Calculated properties

formula & case & method & remark & energy of the transition state relative to the neutral passivated site alone and a hole at the valence edge of In0.5Ga0.5As [eV] \\
\hline
dangling bond on an As atom bonded to one Al, one Ga and one In, near the interface of Al2O3 with As-terminated In0.5Ga0.5As(001) & 1.0 Å into the In0.5Ga0.5As from interface 2, the lower As-terminated (001) face of In0.5Ga0.5As against Al2O3, total charge +1, reaction: As-H → bare As + H in a nearby bond & r2SCAN & one path at one site in one model; the bonds that change differ from those named; an end point may not be fully relaxed; more than one step, with one saddle converged; not checked against measurements & 1.56 \\